Calculated properties

[rev-vdW-DF2] the reaction iPr-amd* → CH3CH(CH2)NC(CH3)NCH(CH3)CH3* + H* on Al/Co-terminated CoAl(110), iPr-amd: N,N'-diisopropylacetamidinate (remark: not checked against measurements): ΔE of reaction with adsorbates at infinite separation = -0.71 eV
[PBEsol ΔSCF on r2SCAN+rVV10 geometries] a-Si3N4 with 4.3 NH2 sites and 4.3 NH sites per nm² of surface, I atom (in a molecule with no bond to the surface; accepting an H bond from N) of intact adsorbed SiH2I2, coverage = 0.86/nm2 (remark: its lab check passed, but had no case like this; one small patch, and a learned potential made the glass; the surface is metastable, as it has a lower form; partly dissociated, with a bond stretched by over 18%): I 3d5/2 binding energy (referenced to the vacuum level of the adsorbate-free surface, calibrated to one measured line) = 622.27 eV
[rev-vdW-DF2//r2SCAN+rVV10] RuO4 on hydroxylated monoclinic ZrO2(-111) with 4.5 bridging OH per nm², molecular adsorbate, areal density 0.75 nm⁻² (remark: not checked against measurements; a bond of the surface opens): E_ads (negative for stable adsorption) = -1.08 eV
[r2SCAN + one-dimensional multiphonon theory with HSE06 coupling] gallium nitride, Ga-site vacancy paired with F incorporated on the N sublattice, M_tot = 2 μ_B at q = +1, M_tot = 1 μ_B at q = 0 (remark: the spin is unsure; such values missed their lab check badly, and real capture can be far faster): σ_p(T = 300 K) for direct multiphonon capture of a hole at a defect of charge 0 = 6.4e-16 cm²
[HSE06 ΔSCF] SiO2/GaN (polar faces), Ga atom (bonded to 1 H at 1.54 Å and 3 O at 1.81 to 1.87 Å; bonded to the added H; 2.8 Å into the amorphous SiO2 from the interface at the N face (000-1) of GaN) at interstitial H (charge -1; 4.0 Å into the amorphous SiO2 from the interface at the N face (000-1) of GaN) in a stack (remark: atoms' shifts narrowly missed their lab check; one small model of the interface; atoms move off their sites; includes this model's interface dipole): Ga 2p core-level shift (CLS) from the mean binding energy inside the GaN in the absence of the defect = -1.24 eV
[PBEsol ΔSCF on r2SCAN+rVV10 geometries] bare Ir(111), O atom (bonded to H and C, and to Ir of the surface) of intact adsorbed MeOH, coverage 0.98 per nm² (remark: not checked against measurements): core-level O 1s binding-energy shift (relative to O bonded to H and C in gaseous MeOH, after adding the adsorbate-free surface's work function) = -0.61 eV
[LAK ΔSCF on r2SCAN geometries] a-InGaZnO4 obtained at a quenching rate of 270 K ps⁻¹, O atom (of a hydroxyl; neighbours Zn at 1.86 Å (which has 3 O), Zn at 1.96 Å (5 O); H at 0.983 Å; 0.98 Å from the defect) at interstitial H (charge +1; as a hydroxyl; nearest metals Zn at 2.3 Å, Zn at 2.4 Å, Ga at 2.5 Å, Ga at 2.8 Å and In at 3.2 Å) (remark: a learned potential made the glass; without the cell's charged background, about 0.2 eV higher per unit of positive charge): O 1s core-level shift (CLS) from the mean O binding energy in the pristine film = 1.31 eV
[r²SCAN] InGaZnO4 (R3m) with Ge on 11.1% of the Zn sites (1.4×10²¹ cm⁻³), crystal with Ga and Zn in separate layers, periodic array of neutral dopants, at the undoped r2SCAN lattice, no spin-orbit coupling (remark: not checked against measurements): Fermi level relative to the conduction band minimum = 1.868 eV